DFT results

With HSEsol+SOC, we obtain for Mg3HgO4 (space group #115) a me* of 0.36 m_e.
Calculations on BiKFr2H2F4 (space group #139) with PBEsol yield a me* of 0.71 m_e.
Calculations on LaCaAsTe (space group #160) with TASK yield a me* of 0.39 m_e.
Calculations on RhYH6 (space group #166) with GAM yield a me* of 0.50 m_e.
With LDA, we obtain for TlBa2SbO6 (space group #87) a me* of 0.34 m_e.
Calculations on BiAgBaS3 (space group #11) with PBEsol yield a me* of 0.37 m_e.
With r²SCAN, we obtain for Mg2Ge2PBiAs2 (space group #5) a me* of 0.09 m_e.
Calculations on ZnMg4Se5 (space group #166) with PBEsol yield a me* of 0.28 m_e.
With HISS, we obtain for NbNaRb2Se4 (space group #121) a me* of 0.81 m_e.
Calculations on SnSrH6 (space group #225) with PBEsol yield a me* of 0.35 m_e.
Calculations on Al2B4N5P (space group R3) with PBEsol yield a me* of 1.00 m_e.
Calculations on ZnCdNa2P2 (space group #187) with TASK yield a me* of 0.16 m_e.
Calculations on PbHgCl6 (space group #148) with r²SCAN yield a me* of 0.44 m_e.
Calculations on GeSi4C5 (space group #82) with r²SCAN (remark: doubtful) yield a me* of 0.29 m_e.
Calculations on MgRbAsBr3Cl3 (space group #1) with sX-LDA yield a me* of 1.00 m_e.
Calculations on CaGeF6 (space group Fm-3m) with PBEsol yield a me* of 0.71 m_e.
With r²SCAN, we obtain for Li2CdSiSeSTe2 (space group Cm) (remark: doubtful) a me* of 0.28 m_e.
With optB88-vdW, we obtain for Lu4S3O4 (space group Amm2) a me* of 0.33 m_e.
With r²SCAN+rVV10, we obtain for TaGaO4 (space group #12) (remark: doubtful) a me* of 1.49 m_e.
With rev-vdW-DF2, we obtain for Ti2S4Br3Cl (space group #1) a me* of 2.64 m_e.
With r²SCAN, we obtain for CdPb2SeSTe (space group #8) a me* of 0.23 m_e.
With PBEsol, we obtain for Cu2InAlS3Se (space group P1) a me* of 0.12 m_e.
Calculations on Zn3HgMgS3Te2 (space group #8) with r²SCAN yield a me* of 0.15 m_e.
With PBEsol, we obtain for K4ICl7 (space group P1) (remark: doubtful) a me* of 1.04 m_e.
Calculations on Mg4KSb3 (space group #123) with r²SCAN yield a me* of 0.39 m_e.
Calculations on GaBAsSb (space group #24) with revTPSS yield a me* of 0.27 m_e.
With LDA, we obtain for ScY2GaN4 (space group #8) a me* of 0.28 m_e.
Calculations on GaInSe2 (space group #160) with TASK yield a me* of 0.18 m_e.
Calculations on PbGeSnSSe2 (space group #38) with mBJ (remark: doubtful: the gap is so narrow that the bands may be inverted) yield a me* of 0.21 m_e.
With rVV10, we obtain for BiAsS3 (space group Pmn21) a me* of 0.44 m_e.
Calculations on Na2HPS4 (space group Cm) with optPBE-vdW yield a me* of 0.96 m_e.
With PBEsol, we obtain for Zn3Cd2BeTe6 (space group #156) a me* of 0.09 m_e.